Computed values

At the dielectric-dependent PBE0 level, the a-Al0.7Zr0.3ON0.43/GaN insulator-semiconductor interface (remark: a learned potential made the glass) shows a calculated insulator gap of 4.998 eV. According to dielectric-dependent PBE0, the a-Mg0.7Hf0.3O1.3/1L-WS2 insulator-semiconductor interface (remark: a learned potential made the glass; this method failed its lab check) has a calculated insulator gap of 5.996 eV.